First-principles data

DFT-PBEsol predicts that rhombohedral CsSbCl6 (space group R-3) ((0001) in-plane biaxial strain of +1.2%) has a calculated electronic band gap of 1.96 eV.
DFT (r2SCAN) predicts that orthorhombic Cd3Te2Se (space group Cmc21) has an atomic volume of 33.0 A^3/atom.
DFT-PBEsol predicts that monoclinic RbVOCl4 (space group C2) has a bulk modulus B_0 of 9 GPa.
MACE-MPA-0 (machine-learned potential) gives trigonal ordered PbHg0.5Zn0.5S2 (space group P3m1) (remark: without LO-TO splitting) an ω_max(Γ) of 283 1/cm.
DFT (r2SCAN) predicts that MnGa2O4 (space group I-4) has a net magnetic moment μ of 0.71 μ_B/atom.
DFT-PBEsol predicts that orthorhombic Ba2MgSe3 (space group Immm) has a bulk modulus B_0 of 43 GPa.
SOGGA11 predicts that tetragonal Cs2TeBr4I2 (space group I4/mmm) has an atomic volume of 56.7 A^3/atom.
DFT (r2SCAN) gives B1 InN a largest normal-mode wavenumber at the simulation cell's Brillouin-zone center of 500.3 1/cm.
DFT-PBEsol gives SrPtF (space group R-3m) a ΔE_f of -2.21 eV/atom.
SevenNet-l3i5 (machine-learned potential) predicts that CaMgBiH (space group P4/nmm) has a bulk modulus B_0 of 32 GPa.
DFT (LDA) gives trigonal Ti3VGa2N2 (space group P3m1) a calculated electronic band gap of 0.00 eV.
PET-OMAD-S (machine-learned potential) predicts that tetragonal SrCa2Ga (space group P4mm) has a lowest optical phonon frequency at Γ (imaginary shown as negative) of 81.38 1/cm.
r2SCAN+D3(BJ) predicts that rhombohedral PtSn2Se6 (space group R-3) has a calculated electronic band gap of 0.99 eV.
PET-OMat-S (machine-learned potential) predicts that hexagonal TiSiC2 (space group P63mc) (remark: without LO-TO splitting) has an ω_max(Γ) of 780 1/cm.
HSEsol gives Nb6PtSn (space group Pm-3) an atomic volume of 17.3 A^3/atom.
rMS-RPBEl gives monoclinic Li2LaBiTe4 (space group P2/m) an average electron effective mass of 0.26 m₀.
DD-RSH-CAM gives tetragonal ordered In0.5Sc0.5N (space group I-42d) a calculated electronic band gap of 3.10 eV.
mTASK gives tetragonal ZnAl2SiP4 (space group I-42m) (keeping the ZnGa2SiP4 lattice) a calculated electronic band gap of 2.55 eV.
DFT (r2SCAN) gives monoclinic ordered Mg0.25Cd0.75Te0.25S0.5Se0.25 (space group Pm) a one-third of the trace of the high-frequency dielectric tensor of 5.610 and an isotropically averaged refractive index n(λ → ∞) of 2.369.
DFT-PBEsol gives tetragonal Cu2IrMg (space group P4/mmm) a lowest optical phonon frequency at Γ (imaginary shown as negative) of 159.9 1/cm.
SevenNet-0 (machine-learned potential) gives full-Heusler Co2FeSn an atomic volume of 13.1 A^3/atom.
DFT (r2SCAN) predicts that tetragonal NbAu3 (space group P4/nmm) (keeping the VAu3 lattice) (remark: without LO-TO splitting) has an ω_max(Γ) of 238 1/cm.
HSE06+D3(BJ) predicts that K2Bi2O2SSe (space group P4mm) (remark: doubtful: it includes the strain energy of another functional's geometry) has a ΔE_f of -0.90 eV/atom.
DFT (r2SCAN) predicts that tetragonal Y2CuAl (space group P4/mmm) has a basal-plane resistivity scaling figure of merit (ρ_0λ) of 17.49 10⁻¹⁶ Ω m² and a bulk resistivity × MFP, c direction of 13.62 10⁻¹⁶ Ω m².